DFT results

[r²SCAN+rVV10] Cs4Au2BiAs (Amm2): quadrupole coupling size (As) = 80.0 MHz, highest NQR line (As) = 40.5 MHz
[r2SCAN] LaTa2Ru2 (I4/mmm): plasma frequency = 3.72 eV, rms Fermi velocity = 3.91 ×10⁵ m/s, resistivity times mean free path = 14.7 ×10⁻¹⁶ Ω m², lowest plasma frequency = 3.02 eV, highest plasma frequency = 4.02 eV, resistivity times mean free path along best axis = 13.1 ×10⁻¹⁶ Ω m²
[r2SCAN] LuTc2 Laves phase: mean interband ε2 from 800 to 2500 nm = 62
[r2SCAN] AlCuMn (P4/nmm): largest spin moment within a sphere = 3.30 μB